| Compound | System | Theory | Remark | Lower limit of log10 of the uptake rate on Ru(0001) over that on SiO2 (150 °C) | Upper limit of log10 of the uptake rate on Ru(0001) over that on SiO2 (150 °C) |
|---|---|---|---|---|---|
| clean ruthenium (0001) versus OH-terminated amorphous SiO2 (4.1 OH/nm²) | initial uptake of RuO4 after the inhibitor CF3COOH (100 Pa; a full layer wherever it stays), precursor partial pressure 10 Pa | transition-state theory on r2SCAN+rVV10 (no better than guessing on published processes) | this method missed its lab check on sticking probabilities; first steps on ideal surfaces, not a film's selectivity; one patch of a glass that a learned potential made; the limits are for a further step that takes 1 s or no time; the slab has a lower form; this approach missed its lab check on selectivity | -20.9 | -8.8 |